DFT results

Crystal & Space group & Case & Method & Remark & Substitutional energy [eV] \\
\hline
PbSiC$_2$ & P$\bar{4}$m2 & $\mathrm{In_{Si}}$, 1 of 8 replaced & PBE & - & 2.23 \\
In$_2$AlGaP$_2$As$_2$ & Fmm2 & $\mathrm{Pb_{Al}}$, 1 of 4 replaced & r2SCAN & doubtful & 2.15 \\
BeZnS$_2$ & P3m1 & $\mathrm{As_{S}}$ (next to 3 Be and 1 Zn), 1-in-18 doping, with -3% equibiaxial strain parallel to (0001) & PBEsol & doubtful: it includes the strain energy of another functional's geometry & 2.96 \\
Ag$_2$O & P4$_2$/nnm & $\mathrm{H_{O}}$, 1-in-8 doping, with -1.6% equibiaxial strain parallel to (001) & MACE-MPA-0 (machine-learned potential) & - & 1.05 \\